DFT results

Calculations on Nb₂SSi (P-6m2, no. 187) with DFT-PBEsol yield a calculated density of 6.50 g/cm³, a signed distance to the hull of all other phases (positive above) of 112 meV per atom and a density of states at the Fermi level of 0.24 per eV per atom.
With r2SCAN+rVV10, we obtain for ordered Mg₀.₅Hg₀.₁₂₅Cd₀.₂₅Zn₀.₁₂₅Sb₂ (P1, no. 1) an atomic volume of 35 Å^3/atom.
Calculations on the (0001) surface of Li4H (R-3m) with DFT-r2SCAN yield a surface energy of 0.7 J/m².
Calculations on mercury nickel platinum oxide (HgNiPtO₄) (P4₁22, no. 91) (temperature: 300, grain: 50) with r2SCAN+U (remark: without scattering by spins) yield a r2SCAN+U Boltzmann-transport lattice thermal conductivity κ_l along the highest-κ direction at 300 K of 3.27 W/m·K, a κ_l,avg (300 K, isotopically pure, BTE, r²SCAN+U) of 2.91 W/m·K, an a-axis lattice thermal conductivity κ_lat at 300 K (r2SCAN+U, phonon BTE) of 2.66 W/m·K, a lattice thermal conductivity along the b axis at 300 K (BTE, r2SCAN+U) of 2.66 W/m·K and a lattice thermal conductivity along the c axis at 300 K (BTE, r2SCAN+U) of 3.27 W/m·K.